First-principles data

r²SCAN predicts that LaNiB (space group Pbam) has a mass density of 6.91 g/cm³, an E_compound − E_competing phases of 149 meV/atom, a cohesive energy (E_coh) of 5.21 eV atom⁻¹ and a DOS at the Fermi level of 0.51 per eV per atom.